Computed values

| Formula | Case | Functional | Remark | ¹⁷O C_Q [MHz] | Asymmetry parameter of the nuclear quadrupole interaction |
|---|---|---|---|---|---|
| amorphous In-Ga-Zn-O (In:Ga:Zn = 10:1:1) | O atom (bonded to 4 In; 3.38 Å from the defect) at an O vacancy (charge 0; the missing O was bonded to 3 In and 1 Zn; nearest metals In at 2.1 Å, In at 2.1 Å, Zn at 2.6 Å, In at 2.9 Å and Zn at 3.7 Å) | r2SCAN | such values missed their lab check; a learned potential made the glass; the sign means little, as η is near 1 | -2.56 | 0.93 |